DFT results

YRhPtSi (Cmcm)
functional: r²SCAN
net magnetic moment: 0.0 μB per atom

NaTlCr<sub>2</sub>Cl<sub>6</sub> (#146)
functional: r²SCAN+rVV10
net magnetic moment: 0.8 μB per atom

Li3Nd2ErSe2S4 (P-3m1)
functional: r²SCAN
remark: 4f moments left out
net magnetic moment: 0.0 μB per atom

GdTiSbO6 (P312)
functional: r²SCAN+U
remark: the magnetic order is undecided
net magnetic moment: 0.8 μB per atom

LiZnAs (#186)
functional: r²SCAN
net magnetic moment: 0.0 μB per atom

HeFe<sub>2</sub>F<sub>6</sub> (#225)
functional: r²SCAN+U
net magnetic moment: 0.0 μB per atom

HfPd (#123)
functional: r²SCAN
net magnetic moment: 0.0 μB per atom

Cs2MnVO4 (I-4)
functional: r²SCAN+rVV10
net magnetic moment: 0.5 μB per atom

KPbVO<sub>4</sub> (#62)
functional: r²SCAN
net magnetic moment: 0.0 μB per atom

CaFe<sub>12</sub> (#139)
functional: r²SCAN
net magnetic moment: 2.4 μB per atom

Li<sub>2</sub>CaBeF<sub>6</sub> (#22)
functional: r²SCAN0
net magnetic moment: 0.0 μB per atom

KLaCuO2(CO3) (P4bm)
functional: r²SCAN
net magnetic moment: 0.0 μB per atom